Computed values

compound; symmetry; case; method; remark; electron effective mass [m_e]
Ge2SiN4; No. 160; +4.5% equibiaxial strain in (11-20), other strain components zero; PBEsol; -; 0.51
Ba2BiTaO6; R-3; -; PBEsol; -; 0.48
Zn4TeSSe2; P3m1; -; LDA; -; 0.11
Al3PAsSb; No. 156; -; PBE; doubtful; 0.14